Task: estimate the PET-OMat-S (machine-learned potential) result for the (11-20) FePt2Au surface (R-3m, rhombohedral) (5.5 Å thick film).
Answer: surface energy γ 1.7 J/m2

Task: estimate the mBJ result for rubidium niobate (RbNbO3) (R3m, rhombohedral).
Answer: CBM effective mass 1.71 mₑ

Q: What does GGA-PBEsol give for potassium sodium niobate (KNaNb2O6) (P4/mmm, tetragonal)?
A: The ΔE_f is -2.6 eV/atom.

Task: estimate the PET-OMat-S (machine-learned potential) result for Co4RhNiAl6 (Imm2, orthorhombic).
Answer: ΔE_f -0.7 eV/atom